Task: estimate the TPSS result for tetragonal Br2Cl4CsRbSn (I-4m2, #119) (remark: doubtful: it includes the strain energy of another functional's geometry).
Answer: enthalpy of mixing ΔH_mix from the F-43m end members CsRbSnBr6 and CsRbSnCl6 3.047 meV per atom

Q: What does PBE give for tetragonal Br4Cl2CsRbSn (I-4m2, #119)?
A: The enthalpy of mixing ΔH_mix from the F-43m end members CsRbSnBr6 and CsRbSnCl6 is 3.084 meV per atom.